Simulation summary

Crystal  Space group  System  Theory  Remark  Result
EuGa₄  I4/mmm, No. 139  neutral Gaᵢ, calculated in a cell of 25 atoms  HSE06  doubtful  density of states within about 0.4 eV of the Fermi energy 0.239 states/eV per atom
Ir₃Co  C2/m, No. 12  -  r2SCAN  -  density of states within about 0.4 eV of the Fermi energy 0.959 states/eV per atom; spin polarization near EF -17.28 %; largest atomic spin magnetic moment 1.867 μB
HfTe₂  C2/m, No. 12  -  r2SCAN+D3(BJ)  -  density of states within about 0.4 eV of the Fermi energy 0.194 states/eV per atom
La₃Ru₂Zn₉  C2/m, No. 12  neutral Oᵢ, calculated in a cell of 28 atoms  HSE06  -  density of states within about 0.4 eV of the Fermi energy 0.460 states/eV per atom
Y₁₉ZrIn₁₂  C2, No. 5  -  HSE06  -  density of states within about 0.4 eV of the Fermi energy 0.615 states/eV per atom
La₂Cu₄P₃  I4̄m2, No. 119  -  HSE06  -  density of states within about 0.4 eV of the Fermi energy 0.334 states/eV per atom
TaVMoRu  P4mm, No. 99  Ti_{Mo}, 1/8 substitution  SOGGA  -  density of states within about 0.4 eV of the Fermi energy 0.672 states/eV per atom
Pd2AuZn  P4/mmm  -  r2SCAN  -  density of states within about 0.4 eV of the Fermi energy 0.465 states/eV per atom; Hill shear modulus 40.78 GPa; VRH Young's modulus 112.8 GPa; elastic stiffness c11 209.8 GPa; elastic stiffness c12 113.2 GPa; elastic stiffness c13 157.8 GPa